DFT results

compound & case & method & remark & result \\
\hline
a Ga dangling bond (backed by three N) with added OH near the interface of Si3N4 on the polar faces of GaN & 0.6 Å into the GaN from interface 1, the Ga face, (0001), of GaN against Si3N4 & HSE06 & one site in one model; the defect moves or rebonds away from this site; the site was built around H, so may be tight; a lower structure may be missing; the passivant also bonds to other atoms; its depth differs with its charge; not checked against measurements & E$_{bind}$ (> 0 for bound) with respect to free OH•, E$_{F}$ at CBM(GaN) 4.36 eV \\
threefold-coordinated Si (three Si neighbours) with added OH, close to the interface of Al$_{2}$O$_{3}$ on Si(001) & d = 0.6 Å into Si, interface 2: lower Si(001)/Al$_{2}$O$_{3}$ & HSE06 & one site in one model; the site was built around H, so may be tight; a lower structure may be missing; its depth differs with its charge; not checked against measurements & E$_{b}$ (positive if bound) relative to an isolated OH radical at fixed charge 0 4.82 eV; E$_{b}$ (positive = bound) vs. free OH radical, E$_{F}$ = E$_{VBM}$ of Si 4.80 eV; passivation energy relative to a free OH radical (positive for binding), mid-gap Fermi level in Si 4.82 eV; OH-radical binding energy, positive if bound, Fermi level at the conduction-band bottom of Si 4.46 eV \\
SiO$_{2}$/Si(001) interface (model 3) & Si dangling bond (backed by three Si, a centre of the Pb family) with added OH near the interface, depth in Si = 0.9 Å, relative to interface 1 & r²SCAN & one site in one model; the site was built around H, so may be tight; a lower structure may be missing; the passivant also bonds to other atoms; its rebonding leaves an atom further out short of a bond; its depth differs with its charge; not checked against measurements & E$_{b}$ (positive if bound) relative to an isolated OH radical at fixed charge +1 3.83 eV \\